Ba₃Mn₂HfO₉ (space group P6₃/mmc)
functional: r2SCAN+U
remark: without LO-TO splitting
highest zone-center phonon frequency: 788 cm⁻¹

Ba3Co(CN)3 (space group P63/m), electrons
functional: r2SCAN + spin-orbit coupling
remark: The undoped crystal's own electrons and holes change the coefficient by 10 μV/K or more up to 10¹⁸ per cm³ at 600 K and up to 10¹⁹ at 900 K, and the second set's often at heavier doping and lower temperature too. Those values hang on the gap, and on giving electrons and holes the same relaxation time. r2SCAN usually makes a gap too narrow. HSE06 gives these bands a gap of 1.18 eV
Seebeck coefficient at 300 K (doping 1e+18 per cm³): -492 μV/K
Seebeck coefficient at 300 K (doping 1e+19 per cm³): -297 μV/K
Seebeck coefficient at 300 K (doping 1e+20 per cm³): -123 μV/K
Seebeck coefficient at 300 K (doping 1e+21 per cm³): -29 μV/K

YbAuBi (space group P63mc)
functional: PBEsol + spin-orbit coupling
highest phonon energy: 15 meV

Cd5ZnO6 (space group C2/m)
functional: HSE06 + spin-orbit coupling
undoped Seebeck coefficient (best conducting, 600 K): -506 μV/K
undoped Seebeck coefficient (best conducting, 900 K): -317 μV/K
undoped Seebeck coefficient (second, 600 K): -561 μV/K
undoped Seebeck coefficient (second, 900 K): -358 μV/K
undoped Seebeck coefficient (third, 600 K): -661 μV/K
undoped Seebeck coefficient (third, 900 K): -430 μV/K

AgAlTeS (space group Cc)
functional: r2SCAN+rVV10 and r2SCAN
strongest Raman line: 218 cm-1
strongest Raman line percent of area: 40
strongest Raman line efficiency: 1100 ×10⁻⁹ per cm per sr
total Raman efficiency: 2700 ×10⁻⁹ per cm per sr
mean electronic permittivity: 6.55

PbZrO3 (space group I4/mcm)
functional: r2SCAN meta-GGA
formation energy: -2.69 eV per atom

BaSrMg2F8 (space group I-4)
functional: r2SCAN meta-GGA
rms displacement along one axis at 298 K (Ba): 0.107 Å
rms displacement along one axis at 298 K (Sr): 0.109 Å
rms displacement along one axis at 298 K (Mg): 0.125 Å
rms displacement along one axis at 298 K (F): 0.154 Å

K2PbP4O12 (space group I-4), at 300 K
functional: r2SCAN meta-GGA
lattice thermal conductivity within one 100 nm grain (a): 0.66 W/(m K)
lattice thermal conductivity within one 100 nm grain (b): 0.66 W/(m K)
lattice thermal conductivity within one 100 nm grain (c): 0.58 W/(m K)

rhombohedral BiFeO₃, T/K = 300
functional: r2SCAN+U
cubic forces at classical thermal displacements percent of harmonic: 15
four phonon percent of heat carrying phonons scattering: 15
tunnelling percent of conductivity: 14

Ba₅Er₂Al₂ZrO₁₃ (space group P6₃/mmc)
functional: r2SCAN meta-GGA
remark: has imaginary modes; without LO-TO splitting
highest zone-center phonon frequency: 1017 cm⁻¹

SrHBr (space group P4/nmm), valence-band holes
functional: r2SCAN + spin-orbit coupling
highest power factor over relaxation time (300 K): 14 ×10¹⁰ W/(m K² s)
highest power factor over relaxation time (600 K): 34 ×10¹⁰ W/(m K² s)
highest power factor over relaxation time (900 K): 46 ×10¹⁰ W/(m K² s)

LaCoB₃O₇ (space group Cmme)
functional: r2SCAN+U
rms displacement at 298 K (B, a): 0.061 Å
rms displacement at 298 K (B, b): 0.058 Å
rms displacement at 298 K (B, c): 0.059 Å
rms displacement at 298 K (O, a): 0.070 Å
rms displacement at 298 K (O, b): 0.062 Å
rms displacement at 298 K (O, c): 0.061 Å